Calculated properties

## MgFeSi2O6 in C2/c, (001) surface, ending in O over O, O and Si, from the bulk band edges
HSE06 results
ionization potential (IP): 5.36 eV

## alpha-quartz SiO2, S_O defect
HSE06 results
remark: S_O(+2) may not be converged; the host may rearrange around S_O(+2)
magnetic moment (q = +2): 0 Bohr magnetons

## sapphire (Al2O3), C_Al-Ga_Al
HSE06 results
remark: C_Al–Ga_Al(-5) can rearrange into a lower defect; C_Al–Ga_Al(-5) has rearranged away from the named sites; the host may rearrange around C_Al–Ga_Al(-5); some electrons of C_Al–Ga_Al(-5) may be the host's own; C_Al–Ga_Al(-5) may not be converged; the host may rearrange around C_Al(-3); some electrons of Ga_Al(-2) may be the host's own
E_bind (Fermi energy at the conduction band edge, energy cost of separating the pair): 1.59 eV

## La3InO6 in Cmc21, no. 36, O_i defect, Δμ at the growth limit of lowest defect ΔH_f
r²SCAN with HSE06 band edges results
E_form at the VBM (q = +2): 0.25 eV
E_form at the VBM (q = +1): 0.90 eV
E_form at the VBM (q = 0): 1.80 eV
E_form at the VBM (q = -1): 4.06 eV
E_form at the VBM (q = -2): 5.97 eV

## TiW7 in Im-3m, no. 229, isolated Al impurity
r2SCAN results
remark: it replaces W
solution enthalpy at the solid solubility limit: 0.82 eV
solute relaxation volume: -0.5 Å³ per solute atom

## ordered BaTe0.5Se2.5 in Cm, no. 8, (001) facet, outermost layer 2 Se, subsurface Ba, from the bulk band edges
r²SCAN+rVV10 results
EA: 3.99 eV

## Gd2Ge2O7 in C2/m, no. 12, (010) facet, outermost layer Gd, subsurface 2 O, from the bulk band edges
r2SCAN results
ionization potential (IP): 5.66 eV

## Sr2.2Ba0.8V2O8 in R-3m, random alloy
HSE06 results
remark: The cell didn't keep the structure that is given, since the atoms of one kind of site moved 0.18 Å together, so its values are those of a distorted form
computed fundamental gap including spin–orbit effects: 5.33 eV
computed minimum direct energy gap: 5.56 eV

## MgBeSn2P4 in I-4, no. 82, Mg_Be defect, Δμ at the growth limit of lowest defect ΔH_f
r²SCAN with HSE06 band edges results
midgap formation energy: 0.05 eV

## MnIn4SnS8 in R3m, no. 160, (0001) facet, outermost layer Mn, subsurface In
r2SCAN results
WF: 3.86 eV

## ZnO in P63mc, no. 186, Zn_i defect
HSE06 results
remark: further charges may be stable
(2+/+) CTL above the VBM: 2.31 eV
(2+/+) CTL below the CBM: 0.13 eV
(+/0) CTL above the VBM: 2.41 eV
(+/0) CTL below the CBM: 0.03 eV

## SrMn2Sb2 in P-3m1, no. 164, (10-12) facet, outermost layer Sb, subsurface Mn, from the bulk band edges
HSE06 results
EA: 3.55 eV

## antifluorite Mg2C, (111) facet, outermost layer Mg, subsurface C
r2SCAN results
surface formation energy: 0.96 J/m^2

## SrTiSiO5 in C2/c, no. 15, Li_Sr defect, Δμ at the growth limit of lowest defect ΔH_f
r²SCAN with HSE06 band edges results
E_form at the VBM (q = +2): 0.70 eV
E_form at the VBM (q = -1): 3.23 eV

## NaY3SiS7 in P63, no. 173, (11-20) facet, outermost layer half a plane of Na2Si2S2, subsurface 2 S
r2SCAN results
occupied surface-state level above the bulk VBM: 0.52 eV
isotropic surface stress f (tensile positive): 0.4 N/m

## Sc2TeS2 in Immm, no. 71, Sc_i defect, Δμ at the growth limit of lowest defect ΔH_f
r²SCAN+rVV10 with HSE06 band edges results
remark: further charges may be stable
E_form at the VBM (q = +3): -2.11 eV
E_form at the VBM (q = +2): -1.35 eV

## Ti3P-type Nb3Si in P42/n, dilute Sb solute
r2SCAN results
remark: it replaces Si; with a chemical potential of -1.97 eV for the replaced atom
solution energy E_sol (elemental solute reference): -0.44 eV

## ZnInGaO4 in R3m, no. 160, vanadium-for-gallium substitution
HSE06 results
(2+/+) CTL above the VBM: 1.11 eV
(2+/+) CTL below the CBM: 1.92 eV
(+/0) CTL above the VBM: 2.26 eV
(+/0) CTL below the CBM: 0.77 eV

## Nb0.75Mn0.25Rh in P4/mmm, no. 123, chemically disordered alloy
r2SCAN results
mixing energy: 2.1 meV per atom
solid-solution interaction parameter W: 0.022 eV per shared site
mass per unit volume: 10.11 g/cm3
deviation from Vegard's law, (V − V_Vegard)/V_Vegard: 0.1 %

## TeO3 in Pnna, no. 52, (100) facet, outermost layer 2 O, subsurface O
r2SCAN results
surface formation energy: 1.09 J/m^2

## Sr2Au4Ge3Si in P-4m2, no. 115, (112) facet, outermost layer AuGe, subsurface Sr2Au2GeSi
r2SCAN results
surface formation energy: 0.70 J/m^2

## alpha-SnSe, Sn_Se defect
r²SCAN+rVV10 with HSE06 band edges results
remark: further charges may be stable
(4+/0) CTL above the VBM: 0.25 eV
(4+/0) CTL below the CBM: 0.80 eV
(0/-) CTL above the VBM: 0.65 eV
(0/-) CTL below the CBM: 0.39 eV
(-/2-) CTL above the VBM: 0.78 eV
(-/2-) CTL below the CBM: 0.26 eV

## UIn3 in Pm-3m, no. 221, (110) facet, outermost layer half a plane of In, subsurface UIn
r2SCAN results
outward displacement of the outermost In atoms relative to the slab centre: -0.19 Å

## Cu6Zn3As4S12 in R3, no. 146, (10-11) facet, outermost layer Zn (out of ZnS), subsurface S (out of AsS) and Cu, from the bulk band edges
r2SCAN results
ionization potential (IP): 5.00 eV